Computed values

compound	case	theory	remark	result
amorphous indium gallium zinc oxide with an atomic ratio of In:Ga:Zn = 2:3:1	O atom (bonded to 1 In and 2 Ga; 3.59 Å from the defect) at an O vacancy holding one H (charge +1; as H on metal; the missing O was bonded to 1 In and 2 Ga; nearest metals Ga at 1.8 Å, In at 2.2 Å, Ga at 2.5 Å, Ga at 3.4 Å and Ga at 3.8 Å)	r2SCAN	not checked against measurements; a learned potential made the glass; without the cell's charged background, about 0.2 eV higher per unit of positive charge; with the core hole its sign may differ	initial-state O 1s core-level binding energy shift relative to the O average in the defect-free film -0.32 eV; O 1s binding energy shift in the initial-state approximation, relative to the same atom without the defect -0.10 eV
atomic Si adsorbed on Si-terminated MnP-type RhSi(011) (axes b < a < c) precovered with 12.6 Si per nm²	slab cell with a surface area of 1.58 nm²	optB88-vdW//rev-vdW-DF2	the same calculation in rev-vdW-DF2 missed its lab check on clean surfaces; the surface itself rearranges; the search may have missed a lower arrangement of the layer	E_f (vs. SiH4(g), H2(g)) -0.01 eV; shift in adsorption energy vs. the clean surface (positive if weaker) 0.46 eV
a Ga dangling bond (backed by two As and one O) near the interface of Al2O3 on cation-terminated In0.5Ga0.5As(001)	0.5 Å into the In0.5Ga0.5As from interface 2, the lower cation-terminated (001) face of In0.5Ga0.5As against Al2O3, total charge 0, reaction: Ga-H → bare Ga + H on a nearby anion	r2SCAN + harmonic transition-state theory	one path at one site in one model; the products have a lower arrangement; only H's modes are counted; no tunnelling; not checked against measurements	reverse H/D kinetic isotope effect at 125 °C 3.9; reverse H/D kinetic isotope effect at 400 °C 2.3
MeCp adsorbed on Rh(100)	-	RPBE//rev-vdW-DF2	the same calculation in rev-vdW-DF2 missed its lab check	E_f (vs. CH4(g), H2(g)) 5.91 eV
SiO2/Si(110) interface	Si dangling bond (backed by three Si, a centre of the Pb family) with added OH near the interface, d_int = 0.8 Å (in Si, from interface #2)	r2SCAN	one site in one model; the site was built around H, so may be tight; a lower structure may be missing; not checked against measurements	E_bind (>0 = bound) relative to free OH•, charge 0 before and after 4.40 eV; ΔEb (positive if bound) relative to a free OH radical for EF = E_VBM(Si) 4.40 eV; Eb (>0 bound, free OH radical reference) at midgap EF of Si 4.40 eV; energy to remove the bound OH as a free radical, with EF at the CBM of Si 4.40 eV
the reaction CH3N(CH3)CH2CH2NCH3* → CH3N(CH3)CH2CHNCH3* + H* on Al-terminated Ni2Al3(10-11)	-	harmonic transition-state theory on r2SCAN+rVV10//rev-vdW-DF2	the same calculation in rev-vdW-DF2 missed its lab check on barriers	log10 k_fwd (s⁻¹) at 200 °C -0.5; log10 k_fwd (s⁻¹) at 300 °C 2.1; log10 k_fwd (s⁻¹) at 400 °C 3.8; log10 of the reverse rate constant in s⁻¹ at 300 °C, per site at unit coverages -1.8
gas-phase reaction SiH3N(CH3)2 + CH3CH2OH → SiH3OCH2CH3 + HN(CH3)2	-	ωB97M-V//ωB97X-D3(BJ)	-	κ_Eck at 100 °C for the highest-lying TS 2.5; κ_Eck at 200 °C for the highest-lying TS 1.7; κ_Eck at 300 °C for the highest-lying TS 1.5; κ_Eck at 400 °C for the highest-lying TS 1.3
N_O near the a-Al2O3/a-InGa3Zn2O8 interface	6.3 Å deep in a-InGa3Zn2O8, measured from interface 1	TASK	one site in one model; the glass itself may hold the carrier; includes a wider rearrangement of the stack; an unsure charge correction; the same calculation in HSE06 missed its lab check	(+4/-1) charge transition level above the a-InGa3Zn2O8 VBM 1.87 eV
reaction Pt(PF3)2* → Pt(PF3)* + PF3* on Si-terminated PtSi(011) (axes b < a < c) precovered with 10.1 Si per nm²	slab cell with a surface area of 1.58 nm²	r2SCAN+rVV10//rev-vdW-DF2	the same calculation in rev-vdW-DF2 missed its lab check on clean surfaces' barriers; it binds differently on the clean surface	ΔEa,app (covered − clean), with gas-phase reference states -0.49 eV
amorphous Ga-Zn mixed oxide with a molar Ga-to-Zn ratio of 1:2	Zn atom (bonded to 4 O at 1.91 to 2.06 Å) (the 3rd highest in coupling of 3 such), quenched, defect-free, sample ID 4	LAK on r2SCAN geometries	such values missed their lab check; a learned potential made the glass	⁶⁷Zn NMR quadrupolar coupling parameter C_Q -22.7 MHz
Si(100)-2×1 fully covered by Br-Si-Si-Br dimers	one impact of a neutral 25 eV F atom, incident along the surface normal, on a trajectory passing 0.93 Å from the Br atom 2.1 Å above the top and 0.70 Å from the Si atom at the top, substrate at 0 K	r2SCAN molecular dynamics	not checked against measurements; a longer run might end differently; one trajectory, not a mean	relaxed depth of the retained F under the host's uppermost atom, negative when above -0.6 Å; broken-bond count in the slab among the atoms that remain, after relaxation 1; number of new bonds in the slab between the atoms that remain, after relaxing 0.00
excess Mn atom dissolved in methylated organosilicate (SiCOH), one –CH3 per Si	charge 0 e, most stable site in each amorphous cell, cell-averaged	r2SCAN	the glass is a bond-switching model	net atomic charge of Mn from Bader analysis 1.21 e; M_tot 5 μ_B